DFT results

crystal & space group & case & theory & remark & result \\
\hline
rutile TiO2 & P42/mnm & Pd on Ti's site, charge +1, spin 1/2, about C1 symmetry, nucleus: O with 3 Ti at 1.92 to 2.03 Å, 2.74 Å from the atom with the most spin, mean of 2 alike & PBEsol on HSE06 geometries & a lower, rearranged state exists & isotropic ¹⁷O hyperfine coupling a -3.05 MHz; axial ¹⁷O hyperfine coupling b (A∥ = a + 2b) -5.44 MHz; quadrupole coupling eQVzz/h of ¹⁷O 1.02 MHz; net spin on the atom (in its Voronoi cell) 0.034 electrons \\
monoclinic HfO2 & P21/c & Nb on Hf's site next to Sr on Hf's site, charge 0, spin 1/2, about C1 symmetry, nucleus: O with 1 O at 2.08 Å and 4 Hf at 2.19 to 2.46 Å, 2.08 Å from the atom with the most spin & hybrid DFT (HSE06) & this charge is never the stable one & isotropic ¹⁷O hyperfine coupling a -80.5 MHz; axial ¹⁷O hyperfine coupling b (A∥ = a + 2b) -69.5 MHz; quadrupole coupling eQVzz/h of ¹⁷O -6.43 MHz; field-gradient asymmetry η 0.05; net spin on the atom (in its Voronoi cell) 0.424 electrons; net s spin on the atom (in its PAW sphere) 0.013 electrons \\
alpha-Al$_2$O$_3$ & R-3c & N$_{O}$-Cu$_{i}$, charge +1, spin 1/2, about C1 symmetry, nucleus: O with 4 Al at 1.92 to 2.09 Å and 1 Cu at 2.04 Å, 2.04 Å from the atom with the most spin, mean of 2 alike & hybrid DFT (HSE06) & - & isotropic ¹⁷O hyperfine coupling a -15.6 MHz; axial ¹⁷O hyperfine coupling b (A∥ = a + 2b) -6.15 MHz; quadrupole coupling eQVzz/h of ¹⁷O 1.80 MHz; field-gradient asymmetry η 0.40; net spin on the atom (in its Voronoi cell) 0.028 electrons; net s spin on the atom (in its PAW sphere) 0.002 electrons \\
HfZrO$_4$ & Pc & Ga$_{Hf}$-Y$_{Zr}$, polar orthorhombic phase, Hf and Zr in alternate (001) planes, charge -1, spin 1/2, about C1 symmetry, nucleus: O with 1 Hf at 2.04 Å, 1 Ga at 2.06 Å and 1 Zr at 2.19 Å, 2.58 Å from the atom with the most spin & DD-PBE0 on HSE06 geometries & this charge is never the stable one & isotropic ¹⁷O hyperfine coupling a -13.7 MHz; axial ¹⁷O hyperfine coupling b (A∥ = a + 2b) -13.6 MHz; quadrupole coupling eQVzz/h of ¹⁷O -2.07 MHz; net spin on the atom (in its Voronoi cell) 0.078 electrons \\
monoclinic Ga$_2$O$_3$ & - & Fe$_{Ga}$-Li$_{Ga}$, charge +1, spin 3, on the Ga site with 4 O at a mean 1.84 Å and the Ga site with 6 O at a mean 2.00 Å, about C1 symmetry, nucleus: O with 2 Ga at 1.82 to 1.96 Å and 1 Fe at 1.97 Å, 1.97 Å from the atom with the most spin & r2SCAN on HSE06 geometries & in a test radical the isotropic part was over 25% off the all-electron value & isotropic ¹⁷O hyperfine coupling a -14.3 MHz; axial ¹⁷O hyperfine coupling b (A∥ = a + 2b) -1.93 MHz \\
cubic Y$_2$O$_3$ & Ia-3 & Fe$_{Y}$, charge +1, spin 2, on the Y site with 6 O at a mean 2.28 Å, about Ci symmetry, nucleus: O with 1 Fe at 1.94 Å and 3 Y at 2.37 to 2.43 Å, 1.94 Å from the atom with the most spin, mean of 2 alike & PBEsol on HSE06 geometries & - & isotropic ¹⁷O hyperfine coupling a -3.21 MHz; axial ¹⁷O hyperfine coupling b (A∥ = a + 2b) 2.74 MHz; quadrupole coupling eQVzz/h of ¹⁷O -4.38 MHz; net spin on the atom (in its Voronoi cell) 0.085 electrons \\
Si$_2$N$_2$O & Cmc2$_1$ & C$_{N}$-O$_{N}$, charge +1, spin 1/2, about C1 symmetry, nucleus: O with 2 Si at 1.61 to 1.63 Å, 2.76 Å from the atom with the most spin & DD-PBE0 on HSE06 geometries & - & isotropic ¹⁷O hyperfine coupling a -18.1 MHz; axial ¹⁷O hyperfine coupling b (A∥ = a + 2b) -3.15 MHz; quadrupole coupling eQVzz/h of ¹⁷O -5.22 MHz; net spin on the atom (in its Voronoi cell) 0.020 electrons \\
MgO & - & Sc$_{Mg}$-Ti$_{Mg}$, charge 0, spin 3/2, about C2v symmetry, nucleus: O with 5 Mg at 2.09 to 2.12 Å and 1 Sc at 2.22 Å, 4.59 Å from the atom with the most spin, mean of 2 alike & DD-PBE0 on HSE06 geometries & - & isotropic ¹⁷O hyperfine coupling a 0.05 MHz; axial ¹⁷O hyperfine coupling b (A∥ = a + 2b) -0.39 MHz; quadrupole coupling eQVzz/h of ¹⁷O -0.26 MHz; net spin on the atom (in its Voronoi cell) 0.013 electrons \\
monoclinic ZrO$_2$ & P2$_1$/c & Se$_{O}$, charge +3, spin 1/2, on the O site with 3 Zr at a mean 2.09 Å, about C1 symmetry, nucleus: O with 3 Zr at 2.07 to 2.18 Å, 2.49 Å from the atom with the most spin & hybrid DFT (HSE06) & this charge is never the stable one & isotropic ¹⁷O hyperfine coupling a -32.1 MHz; axial ¹⁷O hyperfine coupling b (A∥ = a + 2b) -22.1 MHz; quadrupole coupling eQVzz/h of ¹⁷O -1.61 MHz; field-gradient asymmetry η 0.83; net spin on the atom (in its Voronoi cell) 0.135 electrons; net s spin on the atom (in its PAW sphere) 0.005 electrons \\
rutile SnO$_2$ & - & Ir$_{Sn}$, charge +2, spin 1/2, about D2h symmetry, nucleus: O with 1 Ir at 1.95 Å and 2 Sn at 2.11 to 2.16 Å, 1.95 Å from the atom with the most spin, mean of 4 alike & PBEsol on HSE06 geometries & - & isotropic ¹⁷O hyperfine coupling a -3.60 MHz; axial ¹⁷O hyperfine coupling b (A∥ = a + 2b) -13.8 MHz; quadrupole coupling eQVzz/h of ¹⁷O -4.52 MHz; net spin on the atom (in its Voronoi cell) 0.089 electrons \\
ZnO & - & Rh$_{Zn}$, charge +1, spin 1, about C3v symmetry, nucleus: O with 3 Zn at 1.98 Å and 1 Rh at 2.08 Å, 2.08 Å from the atom with the most spin & DD-PBE0 on HSE06 geometries & - & isotropic ¹⁷O hyperfine coupling a 0.87 MHz; axial ¹⁷O hyperfine coupling b (A∥ = a + 2b) 1.09 MHz; quadrupole coupling eQVzz/h of ¹⁷O -2.65 MHz; net spin on the atom (in its Voronoi cell) -0.024 electrons \\
rutile GeO$_2$ & - & Al$_{Ge}$-Al$_{Ge}$, charge 0, spin 1, about Cs symmetry, nucleus: O with 3 Ge at 1.89 to 1.90 Å, 4.84 Å from the atom with the most spin, mean of 2 alike & PBEsol on HSE06 geometries & not a gapped ground state in this method & isotropic ¹⁷O hyperfine coupling a -0.71 MHz; axial ¹⁷O hyperfine coupling b (A∥ = a + 2b) -2.71 MHz; quadrupole coupling eQVzz/h of ¹⁷O 7.14 MHz; net spin on the atom (in its Voronoi cell) 0.035 electrons \\